Calculated properties

r2SCAN run on orthorhombic Mg2CdZnTe3Se (space group Pmm2, orthorhombic) finished: hole effective mass (harmonic mean over directions) = 0.593 m_e, largest normal-mode wavenumber at the simulation cell's Brillouin-zone center = 280.6 cm^-1, mixing energy relative to Mg2CdZnTe4 and Mg2CdZnSe4 in the Pmm2 structure = 17.68 meV per atom
rVV10 run on trigonal GaAl5N3As3 (space group P3m1, trigonal), in the unit cell of GaAl5N3P3 finished: density of states within about 0.4 eV of the Fermi energy = 0.100 states/eV per atom
vdW-DF-cx run on trigonal Ga3N2P (space group P31m, trigonal) (remark: doubtful: the gap is so narrow that the bands may be crossed or inverted) finished: computed direct band gap = 0.126 eV
BEEF-vdW run on tetragonal rutile SnO2, +1.6% [110] uniaxial strain finished: computed direct band gap = 0.569 eV; vs lab value: unstrained SnO2 (P42/mnm): band gap 3.5 eV (approximate)
PBEsol run on cubic RhZnSn (space group F-43m, cubic) finished: single-crystal elastic constant C44 = 28.09 GPa, unscreened plasma energy averaged over polarisation directions = 7.369 eV, direction-averaged ρλ = 8.289 10⁻¹⁶ Ω m², polycrystalline Poisson's ratio ν (Hill average) = 0.406, aggregate compressional wave velocity V_P = 4.260 km/s, polycrystalline transverse sound velocity = 1.696 km/s
r2SCAN+D3(BJ) run on trigonal InSbCl6 (space group P312, trigonal) (remark: without LO-TO splitting) finished: highest Γ-point phonon frequency = 265 cm^-1
HSE06 run on orthorhombic TaNbGe (space group Fmmm, orthorhombic), -1% [001] uniaxial strain finished: computed energy band gap = 0.0 eV
rev-vdW-DF2 run on Al3In2P4Sb (space group P1) (remark: doubtful) finished: average electron effective mass = 0.34 m_e